DFT results

- sodium tellurate(VI) (space group No. 60): r2SCAN meta-GGA formation energy -1.6 eV per atom [experiment: Na2TeO4 (phase not stated): formation enthalpy -1270.7 kJ/mol (298 K)]
- Bi2CdTiO6 (bismuth cadmium titanium oxide) (space group No. 146): HSE06 hybrid DFT formation energy -1.7 eV per atom
- aluminium monotelluride (space group No. 164): r2SCAN+rVV10 net magnetic moment 0.0 μB per atom
- Ti5TaC3 (titanium tantalum carbide) (space group No. 12): r2SCAN meta-GGA shear modulus 123 GPa, Young's modulus 308 GPa
- CaMgO2 (space group Pnma): r2SCAN meta-GGA shear modulus 77 GPa, Young's modulus 193 GPa
- In2GeTe (space group I-42d), neutral Te vacancy, Te-rich: r2SCAN meta-GGA formation energy 2.9 eV
- intermetallic Co2Al3 (space group No. 139): r2SCAN+rVV10 formation energy -0.5 eV per atom
- Ba3Pb2MgO8 (barium lead magnesium oxide) (space group No. 6), (010) face: r2SCAN meta-GGA surface energy 0.8 J/m²
- Mg3Ir2O9 (space group R-3c): r2SCAN meta-GGA net magnetic moment 0.0 μB per atom
- SnZn2SiAs4 (space group No. 82), Al substituting for Zn: a hydrogen-like model (on r2SCAN's band mass) (remark: a hydrogen-like estimate) defect's donor level by HSE06, below the conduction-band bottom 0.01 eV, defect's deepest level by HSE06, from the nearer band edge 0.01 eV
- ordered Mg0.75Zn0.25O (space group No. 8), neutral O-site vacancy: r2SCAN meta-GGA change of the net moment by a vacancy 0.00 μB
- FeVMoO7 (iron vanadium molybdenum oxide) (space group No. 2): r2SCAN+U density 3.63 g/cm³, energy above competing phases 7 meV/atom
- lanthanum fluoroselenide (space group No. 194), (10-13) face: r2SCAN meta-GGA surface energy 0.8 J/m²
- intermetallic Y2Zn15Al2 (space group No. 166): r2SCAN meta-GGA volume 16 Å³ per atom
- LaPd4As2 (lanthanum palladium arsenide) (space group No. 136): r2SCAN meta-GGA net magnetic moment 0.0 μB per atom
- ZrTaN2 (zirconium tantalum nitride) (space group No. 123), (001) face: r2SCAN+rVV10 surface energy 1.8 J/m²
- KCdCO3F (space group No. 188): r2SCAN meta-GGA electronic permittivity by r2SCAN 2.54
- Ga3O7As (space group No. 160): HSE06 hybrid DFT theoretical band gap 4.6 eV
- Ba2Nb2O7 (barium niobium oxide) (space group No. 12), La substituting for Ba: the study of a defect in HSE06 (with r2SCAN's lattice and size correction) defect's donor level by HSE06, below the conduction-band bottom 0.76 eV, defect's acceptor level by HSE06, above the valence-band top 5.51 eV, defect's deepest level by HSE06, from the nearer band edge 0.76 eV
- Sr16Co7InNb8O48 (space group Fm-3m): r2SCAN+U Debye mean of the sound speeds 4.80 km/s, highest sound speed in any direction 7.64 km/s, lowest sound speed in any direction 4.18 km/s, acoustic impedance of a polycrystal 44.5 MRayl, least lattice thermal conductivity at 300 K by Cahill's model 1.34 W/(m K)
- ZnSn(BO3)2 (space group R-3): r2SCAN meta-GGA formation energy -2.2 eV per atom
- In2MgGeN4 (space group No. 31): optB86b-vdW theoretical band gap 1.0 eV
- Ba3Si6O12N2 (space group No. 147): G0W0 from r2SCAN theoretical excess of the least direct gap over the band gap by G0W0, before the exciton 0.26 eV
- intermetallic TmRuZn (space group No. 74), (101) face: r2SCAN meta-GGA work function 2.7 eV